First-principles data

Crystal & System & Method & Remark & Molecular adsorption energy (negative if bound) [eV] \\
\hline
amorphous SiO$_2$ surface bearing 4.1 OH groups per nm² & RuO4 adsorbed on a full inhibitor layer of pivalic acid (bound by tBuCOOH + OH* → C5H9O2* + H2O; 2.8 per nm²), 1.45 nm² cell & r²SCAN+rVV10 & not checked against measurements; one patch of a glass that a learned potential made; the slab has a lower form & -0.57 \\